{"formula": "MgRbHF2", "sg": "P4/mmm, No. 123", "xc": "DFT (r2SCAN)", "magnitude of e²qQ/h at the Mg site [MHz]": 1.11, "max. NQR freq. (Mg) [MHz]": 0.333, "principal EFG component Vzz at the H site [×10²¹ V/m²]": 0.46, "asymmetry parameter of the electric field gradient at H": 0.00, "magnitude of e²qQ/h at the H site [MHz]": 0.032, "max. NQR freq. (H) [MHz]": 0.024}
{"formula": "V2Mo3Ru", "sg": "I41/amd", "xc": "DFT (r2SCAN)", "magnitude of e²qQ/h at the Ru site [MHz]": 33.3, "max. NQR freq. (Ru) [MHz]": 10.0}
{"formula": "BiSr2GeSe5", "sg": "Cmc21, No. 36", "xc": "r²SCAN+rVV10", "magnitude of e²qQ/h at the Ge site [MHz]": 30.4, "max. NQR freq. (Ge) [MHz]": 4.94}
{"formula": "LaCaTeSe", "sg": "R3m, No. 160", "xc": "r²SCAN+rVV10", "magnitude of e²qQ/h at the La site [MHz]": 4.15, "max. NQR freq. (La) [MHz]": 0.889, "principal EFG component Vzz at the Te site [×10²¹ V/m²]": 3.25, "asymmetry parameter of the electric field gradient at Te": 0.00, "principal EFG component Vzz at the Se site [×10²¹ V/m²]": -1.32, "asymmetry parameter of the electric field gradient at Se": 0.00}
{"formula": "BiSn2SrBa", "sg": "Imm2, No. 44", "xc": "r²SCAN+rVV10", "magnitude of e²qQ/h at the Sr site [MHz]": 28.3, "max. NQR freq. (Sr) [MHz]": 4.65, "principal EFG component Vzz at the Bi site [×10²¹ V/m²]": 84.5, "asymmetry parameter of the electric field gradient at Bi": 0.52, "magnitude of e²qQ/h at the Bi site [MHz]": 862, "max. NQR freq. (Bi) [MHz]": 141}
{"formula": "MnGdSi", "sg": "P4/nmm, No. 129", "xc": "DFT (r2SCAN)", "magnitude of e²qQ/h at the Mn site [MHz]": 9.91, "max. NQR freq. (Mn) [MHz]": 2.97, "principal EFG component Vzz at the Si site [×10²¹ V/m²]": 0.94, "asymmetry parameter of the electric field gradient at Si": 0.35}
{"formula": "Zn3Ag2Ac", "sg": "P6/mmm, No. 191", "xc": "DFT (r2SCAN)", "magnitude of e²qQ/h at the Zn site [MHz]": 8.75, "max. NQR freq. (Zn) [MHz]": 2.60}
{"formula": "NaLiMnO3", "sg": "C2/m", "xc": "r²SCAN+U", "magnitude of e²qQ/h at the Mn site [MHz]": 10.4, "max. NQR freq. (Mn) [MHz]": 2.75}